DFT results

gaseous SnCl4(NHMe2) (name: tetrachloro(dimethylamine)tin) was studied in ωB97M-V//ωB97X-D3(BJ), where its Cl 3p share of the orbital emptied by vertical ionization equals 99 % and its root-mean-square radius of the orbital emptied by vertical ionization equals 1.9 Å.
gaseous HfCl4(CO) (name: carbonyltetrachlorohafnium) was studied in ωB97M-V//ωB97X-D3(BJ), where its Cl 3p share of the orbital emptied by vertical ionization equals 98 % and its root-mean-square radius of the orbital emptied by vertical ionization equals 2.2 Å.
Within ωB97M-V//ωB97X-D3(BJ), gaseous TiCl4(OH2) (name: aquatetrachlorotitanium) is found to have a Cl 3p share of the orbital emptied by vertical ionization of 99 % and a root-mean-square radius of the orbital emptied by vertical ionization of 2.1 Å.
Within ωB97M-V//ωB97X-D3(BJ), gaseous HOCl (name: hypochlorous acid) is found to have a Cl 3p share of the orbital emptied by vertical ionization of 57 %, a O 2p share of the orbital emptied by vertical ionization of 42 % and a root-mean-square radius of the orbital emptied by vertical ionization of 1.3 Å.
gaseous GeHMeCl2 (name: dichloro(methyl)germane) was studied in ωB97M-V//ωB97X-D3(BJ), where its Cl 3p share of the orbital emptied by vertical ionization equals 59 %, its C 2p share of the orbital emptied by vertical ionization equals 21 %, its H 1s share of the orbital emptied by vertical ionization equals 14 % and its root-mean-square radius of the orbital emptied by vertical ionization equals 2.2 Å.
Within ωB97M-V//ωB97X-D3(BJ), gaseous Zn(SiCl3)Cl (name: chloro(trichlorosilyl)zinc) is found to have a Cl 3p share of the orbital emptied by vertical ionization of 58 %, a Si 3p share of the orbital emptied by vertical ionization of 15 %, a Zn 4s share of the orbital emptied by vertical ionization of 11 %, a Si 3s share of the orbital emptied by vertical ionization of 8 %, a share of the orbital emptied by vertical ionization that lies outside the free atoms' occupied shells of 8 % and a root-mean-square radius of the orbital emptied by vertical ionization of 2.3 Å.
Within ωB97M-V//ωB97X-D3(BJ), gaseous GeH2MeCl (name: chloro(methyl)germane) is found to have a Cl 3p share of the orbital emptied by vertical ionization of 60 %, a C 2p share of the orbital emptied by vertical ionization of 22 %, a H 1s share of the orbital emptied by vertical ionization of 11 %, a Ge 4p share of the orbital emptied by vertical ionization of 5 % and a root-mean-square radius of the orbital emptied by vertical ionization of 1.9 Å.
Within ωB97M-V//ωB97X-D3(BJ), gaseous ClF (name: chlorine monofluoride) is found to have a Cl 3p share of the orbital emptied by vertical ionization of 79 %, a F 2p share of the orbital emptied by vertical ionization of 20 % and a root-mean-square radius of the orbital emptied by vertical ionization of 1.2 Å.